NaBTiO4 (I-4), (100) face, 12.3 Å thick layer
functional: HISS
calculated band gap: 3.0 eV

K8Na3Tl13 (R-3m), K(i)[0], calculated in a cell of 24 atoms
functional: r²SCAN
remark: doubtful: the average over energy may be far from the value at the Fermi level itself, and can even change the other way
density of states within about 0.4 eV of the Fermi level: 0.292 states/eV per atom

SrCa8Mg4 (C2/m), Hf(Ca) (14-fold site), 1 of 16 replaced
functional: LDA
density of states within about 0.4 eV of the Fermi level: 1.140 states/eV per atom

La2H2Cl3I (P3m1), La(i)[0], calculated in a cell of 32 atoms
functional: r2SCAN+D3(BJ)
net spin moment of the cell: 3 μB
largest spin moment on one atom: 0.351 μB

YPdBC (P4/nmm)
functional: BEEF-vdW
remark: doubtful: it includes the strain energy of another functional's geometry
formation energy: -0.5 eV/atom

SbSeCl (C2/m), sheet, 1 layer
functional: r2SCAN+D3(BJ)-ATM
electron affinity: 4.8 eV

ScBi2SbTe6 (Pm), sheet, 2 layers
functional: HSE06+D3
remark: doubtful
ionization energy: 5.6 eV

manganese distannide (MnSn2) (I4/mcm)
functional: PBEsol+DMFT
largest lasting moment of a d shell in the paramagnet: 2.170 μB
largest instantaneous moment of a d shell: 2.750 μB

MgHf2Ir3 (P4/mmm), (101) face, 12.0 Å thick layer
functional: PBEsol
calculated band gap: 0.0 eV

In5Al3P3As5 (Pm), As(P)[0] (next to 3 Al and 1 In), 32 atoms per supercell, pure elements as reference
functional: HSE06
formation energy: 0.0 eV

LaFI2 (P6_3/mmc), isolated sheet, 2L
functional: HSE06+D3
electron affinity: 3.4 eV

Sc3VRu4 (P4/mmm), Ta(Sc) (14-fold site), 1 of 12 replaced
functional: PBEsol
remark: doubtful
substitution energy: -0.4 eV